At the r2SCAN meta-GGA level, Ni3SnN (Pm-3m, no. 221) shows an atomic volume of 11.6 A^3/atom.
At the r2SCAN+rVV10 level, YGaMoO6 (P2_1/c, no. 14) shows a ρ_calc of 5.28 g/cm^3, an energy relative to the most stable decomposition products of 18 meV atom⁻¹ and a cohesive energy of 6.08 eV per atom.